Computed values

PBEsol ΔSCF on r2SCAN+rVV10 geometries gives a C atom (in a molecule with no bond to the surface; bonded to 2 C and Si) of intact adsorbed SiPh(OMe)3 on α-cristobalite SiO2(101) with 2.4 OSiMe3 and 2.4 OH per nm² (coverage 0.61 per nm²) (remark: its lab check passed, but had no case like this; one of several forms of this termination) a core-level C 1s binding energy (from the vacuum level of the adsorbate-free surface, calibrated to one measured line) of 289.52 eV.